First-principles data

- zinc telluride [No. 63]: r2SCAN+SOC (remark: The undoped crystal's own electrons and holes change the coefficient by 10 μV/K or more up to 10²¹ per cm³ at 300 K, up to 10²¹ at 600 K and up to 10²¹ at 900 K, and the second set's often at heavier doping and lower temperature too. Those values hang on the overlap, and on giving electrons and holes the same relaxation time. r2SCAN can close a real gap) undoped conductivity over relaxation time (a, 300 K) 360 ×10¹⁸ per Ω m s, undoped conductivity over relaxation time (a, 600 K) 360 ×10¹⁸ per Ω m s, undoped conductivity over relaxation time (a, 900 K) 360 ×10¹⁸ per Ω m s, undoped conductivity over relaxation time (b, 300 K) 140 ×10¹⁸ per Ω m s, undoped conductivity over relaxation time (b, 600 K) 140 ×10¹⁸ per Ω m s, undoped conductivity over relaxation time (b, 900 K) 140 ×10¹⁸ per Ω m s
- HgGa4As4Se [No. 160]: HSE06+SOC undoped conductivity over relaxation time (a, 600 K) 0.00040 ×10¹⁸ per Ω m s, undoped conductivity over relaxation time (a, 900 K) 0.014 ×10¹⁸ per Ω m s, undoped conductivity over relaxation time (c, 600 K) 0.00037 ×10¹⁸ per Ω m s, undoped conductivity over relaxation time (c, 900 K) 0.013 ×10¹⁸ per Ω m s
- CdZnTeSe [No. 9]: r2SCAN+SOC undoped conductivity over relaxation time (600 K) 3.1e-05 ×10¹⁸ per Ω m s, undoped conductivity over relaxation time (900 K) 0.0028 ×10¹⁸ per Ω m s
- BaSr2Te3 [No. 164]: r2SCAN+SOC undoped conductivity over relaxation time (900 K) 0.00016 ×10¹⁸ per Ω m s
- Hg2ZnSe3 [No. 9]: r2SCAN+SOC (remark: The undoped crystal's own electrons and holes change the coefficient by 10 μV/K or more up to 10¹⁹ per cm³ at 300 K, up to 10²⁰ at 600 K and up to 10²⁰ at 900 K, and the second set's often at heavier doping and lower temperature too. Those values, of which some even have their sign reversed, hang on the gap, and on giving electrons and holes the same relaxation time. r2SCAN usually makes a gap too narrow. HSE06 gives these bands a gap of 0.47 eV) undoped conductivity over relaxation time (third, 300 K) 0.36 ×10¹⁸ per Ω m s, undoped conductivity over relaxation time (third, 600 K) 1.0 ×10¹⁸ per Ω m s, undoped conductivity over relaxation time (third, 900 K) 2.0 ×10¹⁸ per Ω m s
- Cd2Si2AsP3 [C2]: r2SCAN+SOC undoped conductivity over relaxation time (900 K) 0.00044 ×10¹⁸ per Ω m s
- pyrite-type palladium pernitride: r2SCAN+SOC (remark: The undoped crystal's own electrons and holes change the coefficient by 10 μV/K or more up to 10²⁰ per cm³ at 300 K, up to 10²¹ at 600 K and up to 10²¹ at 900 K, and the second set's often at heavier doping and lower temperature too. Those values hang on the gap, and on giving electrons and holes the same relaxation time. r2SCAN usually makes a gap too narrow. HSE06 gives these bands a gap of 0.16 eV) undoped conductivity over relaxation time (300 K) 41 ×10¹⁸ per Ω m s, undoped conductivity over relaxation time (600 K) 110 ×10¹⁸ per Ω m s, undoped conductivity over relaxation time (900 K) 170 ×10¹⁸ per Ω m s
- K2CdPb [No. 63]: HSE06+SOC undoped conductivity over relaxation time (300 K) 0.0039 ×10¹⁸ per Ω m s, undoped conductivity over relaxation time (600 K) 0.35 ×10¹⁸ per Ω m s, undoped conductivity over relaxation time (900 K) 2.0 ×10¹⁸ per Ω m s
- Heusler Ru2TiSi: r2SCAN+SOC (remark: The undoped crystal's own electrons and holes change the coefficient by 10 μV/K or more up to 10¹⁹ per cm³ at 300 K, up to 10¹⁹ at 600 K and up to 10²⁰ at 900 K, and the second set's often at heavier doping and lower temperature too. Those values hang on the gap, and on giving electrons and holes the same relaxation time. HSE06 gives these bands a gap of 0.71 eV) undoped conductivity over relaxation time (300 K) 0.42 ×10¹⁸ per Ω m s, undoped conductivity over relaxation time (600 K) 2.4 ×10¹⁸ per Ω m s, undoped conductivity over relaxation time (900 K) 5.7 ×10¹⁸ per Ω m s
- copper cadmium germanium selenide [No. 7]: r2SCAN+SOC (remark: The undoped crystal's own electrons and holes change the coefficient by 10 μV/K or more up to 10¹⁸ per cm³ at 300 K, up to 10¹⁹ at 600 K and up to 10²⁰ at 900 K, and the second set's often at heavier doping and lower temperature too. Those values, of which some even have their sign reversed, hang on the gap, and on giving electrons and holes the same relaxation time. r2SCAN usually makes a gap too narrow. HSE06 gives these bands a gap of 0.85 eV) undoped conductivity over relaxation time (best conducting, 300 K) 0.050 ×10¹⁸ per Ω m s, undoped conductivity over relaxation time (best conducting, 600 K) 0.57 ×10¹⁸ per Ω m s, undoped conductivity over relaxation time (best conducting, 900 K) 1.6 ×10¹⁸ per Ω m s, undoped conductivity over relaxation time (second, 300 K) 0.040 ×10¹⁸ per Ω m s, undoped conductivity over relaxation time (second, 600 K) 0.48 ×10¹⁸ per Ω m s, undoped conductivity over relaxation time (second, 900 K) 1.3 ×10¹⁸ per Ω m s
- K3AuGe4 [No. 59]: r2SCAN+SOC (remark: The undoped crystal's own electrons and holes change the coefficient by 10 μV/K or more up to 10¹⁸ per cm³ at 900 K, and the second set's often at heavier doping and lower temperature too. Those values hang on the gap, and on giving electrons and holes the same relaxation time. r2SCAN usually makes a gap too narrow. HSE06 gives these bands a gap of 1.13 eV) undoped conductivity over relaxation time (a, 600 K) 0.0014 ×10¹⁸ per Ω m s, undoped conductivity over relaxation time (a, 900 K) 0.037 ×10¹⁸ per Ω m s, undoped conductivity over relaxation time (b, 600 K) 0.00052 ×10¹⁸ per Ω m s, undoped conductivity over relaxation time (b, 900 K) 0.015 ×10¹⁸ per Ω m s, undoped conductivity over relaxation time (c, 600 K) 0.0053 ×10¹⁸ per Ω m s, undoped conductivity over relaxation time (c, 900 K) 0.17 ×10¹⁸ per Ω m s
- Ba6Te5Se [C2/m]: r2SCAN+SOC undoped conductivity over relaxation time (best conducting, 900 K) 0.00020 ×10¹⁸ per Ω m s, undoped conductivity over relaxation time (second, 900 K) 0.00020 ×10¹⁸ per Ω m s, undoped conductivity over relaxation time (third, 900 K) 0.00019 ×10¹⁸ per Ω m s